molybdenum antimonide Mo2Sb3 [R-3c] by HSE06 (remark: doubtful: it includes the strain energy of another functional's geometry) => energy of formation 0.2 eV/atom
tin cadmium sulfide SnCdS2 [P-3m1] by PET-OMat-S (machine-learned potential) => lowest optical phonon at the zone centre (negative if imaginary) 37.58 cm⁻¹
lanthanum aluminum indium oxide La4Al3InO12 [P-1] by MACE-MPA-0 (machine-learned potential) => lowest optical phonon at the zone centre (negative if imaginary) 60.64 cm⁻¹
molybdenum manganese telluride MoMnTe4 [P-3m1] by MGGAC => net moment 0.5 μB/atom
Al6NP4As [P3m1] by r2SCAN => volume 19 Å³/atom
copper bismuth telluride CuBiTe2 [I-42d] by PBEsol => volume 33 Å³/atom
Y-Pd-Cu-In compound YPd4Cu2In [R-3m] by PBEsol => computed band gap 0.0 eV
Hf-Ru-Zn compound Hf4Ru5Zn [P4/mmm] by HSE06 => bulk modulus 205 GPa